Simulation summary

We ran r2SCAN ΔSCF on Ta on Hf's site next to Y on Hf's site in HfZrO4 [Pc] (polar orthorhombic phase, Hf and Zr in alternate (001) planes, charge 0, atom: Ta with 7 O at 1.89 to 2.22 Å, part of the defect) (remark: such values missed their lab check, which had only other elements; the frozen core may make Ta's shifts 10 to 20% too large) and found that its core-level Ta 4f binding-energy shift (relative to Ta on Hf's site at charge +1) is -0.21 eV, its initial-state part of the Ta 4f shift (relative to Ta on Hf's site at charge +1) is -0.23 eV and its final-state (screening) part of the Ta 4f shift (relative to Ta on Hf's site at charge +1) is 0.02 eV.